{"formula": "Ca2Mg2Ag3AuZn2", "sg": "C2", "xc": "BEEF-vdW", "energy of formation [eV/atom]": -0.30}
{"formula": "P₄RuSn₄", "sg": "P1", "xc": "rSCAN", "remark": "doubtful: it includes the strain energy of another functional's geometry", "energy of formation [eV/atom]": -0.17}
{"formula": "FeV₂", "sg": "P3̄m1", "xc": "r2SCAN", "energy of formation [eV/atom]": -0.03}
{"formula": "TlKF2", "sg": "R-3m", "xc": "r2SCAN", "energy of formation [eV/atom]": -2.40}
{"formula": "BiCuSeTe", "sg": "R3̄m", "xc": "r2SCAN", "energy of formation [eV/atom]": -0.21}
{"formula": "In4GaP3As2", "sg": "R3m", "xc": "AM05", "remark": "doubtful: it includes the strain energy of another functional's geometry", "energy of formation [eV/atom]": -0.21}
{"formula": "BeCdSn2P4", "sg": "I-4", "xc": "PBEsol+D3", "remark": "doubtful: it includes the strain energy of another functional's geometry", "energy of formation [eV/atom]": -0.16}
{"formula": "GeSi₆Sn₅", "sg": "P3m1", "xc": "PBEsol", "energy of formation [eV/atom]": 0.14}
{"formula": "Al₂CuLi₄Zn", "sg": "Cmmm", "xc": "vdW-DF-cx", "remark": "doubtful: it includes the strain energy of another functional's geometry", "energy of formation [eV/atom]": -0.09}
{"formula": "B₂NP", "sg": "I4̄2d", "xc": "r2SCAN", "energy of formation [eV/atom]": -0.49}
{"formula": "LaLuSe₃", "sg": "Pnma", "xc": "optB88-vdW", "remark": "doubtful: it includes the strain energy of another functional's geometry", "energy of formation [eV/atom]": -2.01}
{"formula": "BeHg₅Se₄Te₂", "sg": "P3m1", "xc": "r2SCAN+SOC", "energy of formation [eV/atom]": -0.24}
{"formula": "Au₅Cr₂Rh", "sg": "I4/mmm", "xc": "r2SCAN", "energy of formation [eV/atom]": -0.04}
{"formula": "Ba₂GeLi₃", "sg": "R3̄m", "xc": "r2SCAN", "remark": "doubtful: it relaxed to a cell whose proportions differ from the given one's by over 8%", "energy of formation [eV/atom]": -0.14}
{"formula": "Al₂HfMgN₄", "sg": "P2/m", "xc": "r2SCAN", "energy of formation [eV/atom]": -1.47}
{"formula": "BaHfO₅Si", "sg": "C2/c", "xc": "LDA", "energy of formation [eV/atom]": -3.57}
{"formula": "BaBr₃Cs", "sg": "I4/mcm", "xc": "optB88-vdW", "energy of formation [eV/atom]": -2.36}
{"formula": "AgAlCdTe₃", "sg": "Cm", "xc": "TM", "remark": "doubtful: it includes the strain energy of another functional's geometry", "energy of formation [eV/atom]": -0.24}
{"formula": "MgO₆Sn₂Zn", "sg": "R3", "xc": "HSE06", "energy of formation [eV/atom]": -1.85}
{"formula": "Al₂C₄Mo₃V₃", "sg": "P3̄m1", "xc": "HSE06", "energy of formation [eV/atom]": -0.34}
{"formula": "MoSi₂V", "sg": "Pmm2", "xc": "PET-MAD-S 1.6 (machine-learned potential)", "remark": "doubtful: it relaxed to a cell whose proportions differ from the given one's by over 8%", "energy of formation [eV/atom]": -0.23}
{"formula": "AlAsCa", "sg": "I4/mmm", "xc": "optB86b-vdW", "energy of formation [eV/atom]": -0.67}
{"formula": "Cu2CrBr6", "sg": "R-3", "xc": "PBEsol", "remark": "doubtful: it includes the strain energy of another functional's geometry", "energy of formation [eV/atom]": -0.67}
{"formula": "Cu₂MgSSe₃Sn", "sg": "Cm", "xc": "PBEsol", "energy of formation [eV/atom]": -0.52}
{"formula": "Ru₃Ta₂Zr", "sg": "P4/mmm", "xc": "OFR2", "remark": "doubtful: it includes the strain energy of another functional's geometry", "energy of formation [eV/atom]": -0.41}
{"formula": "HgPb₃Sn₂Te₆", "sg": "Amm2", "xc": "r2SCAN", "energy of formation [eV/atom]": -0.33}
{"formula": "I₆Pb₂Zn", "sg": "C2/m", "xc": "r2SCAN+rVV10", "energy of formation [eV/atom]": -0.92}
{"formula": "CHf₂Mg", "sg": "R3m", "xc": "RPA@r2SCAN", "energy of formation [eV/atom]": -0.48}
{"formula": "Mo₂Si₄TiV", "sg": "Pmm2", "xc": "optPBE-vdW", "remark": "doubtful: it includes the strain energy of another functional's geometry", "energy of formation [eV/atom]": -0.23}
{"formula": "Pt₂YZn", "sg": "P4/mmm", "xc": "PET-OMat-S (machine-learned potential)", "energy of formation [eV/atom]": -0.82}
{"formula": "Br₃ClSr₂", "sg": "P4̄m2", "xc": "r2SCAN", "energy of formation [eV/atom]": -2.60}
{"formula": "AlFe₄Ge₃", "sg": "Im3̄m", "xc": "MACE-MPA-0 (machine-learned potential)", "energy of formation [eV/atom]": -0.08}